- adsorbate-free Mo(110) against non-crystalline Si₃N₄ with 4.3 NH₂ and 4.3 NH per square nanometre, initial uptake of MoO2Cl2 after the inhibitor phenol (100 Pa; a layer with a one-molecule gap in each cell wherever it stays), precursor partial pressure 10 Pa: transition-state theory on r2SCAN+rVV10 (no better than guessing on published processes) (remark: this method missed its lab check on sticking probabilities; first steps on ideal surfaces, not a film's selectivity; one patch of a glass that a learned potential made; the slab has a lower form; this approach missed its lab check on selectivity; uptake on Mo(110) may be too high) log10[uptake rate on Mo(110) / uptake rate on Si₃N₄] at 250 °C 1.4